Calculated properties

Q: What does Boltzmann equation in r2SCAN+U give for Fe<sub>5</sub>P<sub>4</sub>O<sub>16</sub> (P-1, No. 2) (temperature: 300) (remark: without scattering by spins)?
A: The r2SCAN+U direction-averaged lattice thermal conductivity κ<sub>L</sub> at room temperature is 3.53 W/(m K), the r2SCAN+U BTE phonon thermal conductivity κ<sub>ph</sub> in the direction of poorest heat conduction at room temperature is 2.29 W/(m K) and the lattice thermal conductivity anisotropy κ<sub>max</sub>/κ<sub>min</sub> at room temperature (r2SCAN+U, BTE) is 2.12.

Q: What does Boltzmann equation in r2SCAN+U give for MnGa2O4 (Fd-3m) (temperature: 300) (remark: without scattering by spins)?
A: The r2SCAN+U direction-averaged lattice thermal conductivity κ<sub>L</sub> at room temperature is 16.14 W/(m K), the r2SCAN+U BTE phonon thermal conductivity κ<sub>ph</sub> in the direction of poorest heat conduction at room temperature is 16.14 W/(m K) and the lattice thermal conductivity anisotropy κ<sub>max</sub>/κ<sub>min</sub> at room temperature (r2SCAN+U, BTE) is 1.00.

Q: What does Boltzmann equation in r2SCAN+U give for MnGeP<sub>4</sub>O<sub>14</sub> (P1, No. 1) (temperature: 300) (remark: without scattering by spins)?
A: The r2SCAN+U direction-averaged lattice thermal conductivity κ<sub>L</sub> at room temperature is 6.29 W/(m K).

Task: estimate the Boltzmann equation in r2SCAN+U result for SnMn<sub>2</sub>CaO<sub>6</sub> (P2<sub>1</sub>, No. 4) (temperature: 300) (remark: without scattering by spins).
Answer: r2SCAN+U direction-averaged lattice thermal conductivity κ<sub>L</sub> at room temperature 4.09 W/(m K), r2SCAN+U BTE phonon thermal conductivity κ<sub>ph</sub> in the direction of poorest heat conduction at room temperature 3.94 W/(m K) and lattice thermal conductivity anisotropy κ<sub>max</sub>/κ<sub>min</sub> at room temperature (r2SCAN+U, BTE) 1.08

Task: estimate the Boltzmann equation in r2SCAN+U result for normal spinel Ga<sub>2</sub>CoO<sub>4</sub> (temperature: 300) (remark: without scattering by spins).
Answer: r2SCAN+U direction-averaged lattice thermal conductivity κ<sub>L</sub> at room temperature 24.13 W/(m K), r2SCAN+U BTE phonon thermal conductivity κ<sub>ph</sub> in the direction of poorest heat conduction at room temperature 24.13 W/(m K) and lattice thermal conductivity anisotropy κ<sub>max</sub>/κ<sub>min</sub> at room temperature (r2SCAN+U, BTE) 1.00
In experiments on it, the thermal conductivity is 13.4 W/(m K) (spinel, single crystal, 298 K).

Q: What does Boltzmann equation in r2SCAN+U give for CuGd<sub>3</sub>O<sub>6</sub> (P-1, No. 2) (temperature: 300) (remark: without scattering by spins)?
A: The r2SCAN+U direction-averaged lattice thermal conductivity κ<sub>L</sub> at room temperature is 3.82 W/(m K), the r2SCAN+U BTE phonon thermal conductivity κ<sub>ph</sub> in the direction of poorest heat conduction at room temperature is 3.29 W/(m K) and the lattice thermal conductivity anisotropy κ<sub>max</sub>/κ<sub>min</sub> at room temperature (r2SCAN+U, BTE) is 1.27.

Q: What does Boltzmann equation in r2SCAN+U give for Mn<sub>3</sub>Li<sub>4</sub>O<sub>8</sub> (C2/m, No. 12) (temperature: 300) (remark: without scattering by spins)?
A: The r2SCAN+U direction-averaged lattice thermal conductivity κ<sub>L</sub> at room temperature is 5.69 W/(m K), the r2SCAN+U BTE phonon thermal conductivity κ<sub>ph</sub> in the direction of poorest heat conduction at room temperature is 2.80 W/(m K) and the lattice thermal conductivity anisotropy κ<sub>max</sub>/κ<sub>min</sub> at room temperature (r2SCAN+U, BTE) is 2.56.

Task: estimate the Boltzmann equation in r2SCAN+U result for NiCu<sub>2</sub>TeO<sub>6</sub> (Ibca, No. 73) (temperature: 300) (remark: without scattering by spins).
Answer: r2SCAN+U direction-averaged lattice thermal conductivity κ<sub>L</sub> at room temperature 1.66 W/(m K), r2SCAN+U BTE phonon thermal conductivity κ<sub>ph</sub> in the direction of poorest heat conduction at room temperature 1.61 W/(m K) and lattice thermal conductivity anisotropy κ<sub>max</sub>/κ<sub>min</sub> at room temperature (r2SCAN+U, BTE) 1.08

Q: What does Boltzmann equation in r2SCAN+U give for W<sub>2</sub>CrAlO<sub>8</sub> (Cm, No. 8) (temperature: 300) (remark: without scattering by spins)?
A: The r2SCAN+U direction-averaged lattice thermal conductivity κ<sub>L</sub> at room temperature is 18.02 W/(m K), the r2SCAN+U BTE phonon thermal conductivity κ<sub>ph</sub> in the direction of poorest heat conduction at room temperature is 14.88 W/(m K) and the lattice thermal conductivity anisotropy κ<sub>max</sub>/κ<sub>min</sub> at room temperature (r2SCAN+U, BTE) is 1.58.

Task: estimate the Boltzmann equation in r2SCAN+U result for Ni5O8 (R-3m) (temperature: 300) (remark: without scattering by spins).
Answer: r2SCAN+U direction-averaged lattice thermal conductivity κ<sub>L</sub> at room temperature 30.21 W/(m K), r2SCAN+U BTE phonon thermal conductivity κ<sub>ph</sub> in the direction of poorest heat conduction at room temperature 12.63 W/(m K) and lattice thermal conductivity anisotropy κ<sub>max</sub>/κ<sub>min</sub> at room temperature (r2SCAN+U, BTE) 3.09

Q: What does Boltzmann equation in r2SCAN+U give for Ni<sub>3</sub>Na<sub>2</sub>O<sub>5</sub> (P-1, No. 2) (temperature: 300) (remark: without scattering by electrons or spins)?
A: The r2SCAN+U direction-averaged lattice thermal conductivity κ<sub>L</sub> at room temperature is 3.84 W/(m K), the r2SCAN+U BTE phonon thermal conductivity κ<sub>ph</sub> in the direction of poorest heat conduction at room temperature is 3.03 W/(m K) and the lattice thermal conductivity anisotropy κ<sub>max</sub>/κ<sub>min</sub> at room temperature (r2SCAN+U, BTE) is 1.48.

Q: What does Boltzmann equation in r2SCAN+U give for In3VO6 (R3) (temperature: 300) (remark: without scattering by spins)?
A: The r2SCAN+U direction-averaged lattice thermal conductivity κ<sub>L</sub> at room temperature is 6.60 W/(m K), the r2SCAN+U BTE phonon thermal conductivity κ<sub>ph</sub> in the direction of poorest heat conduction at room temperature is 6.46 W/(m K) and the lattice thermal conductivity anisotropy κ<sub>max</sub>/κ<sub>min</sub> at room temperature (r2SCAN+U, BTE) is 1.08.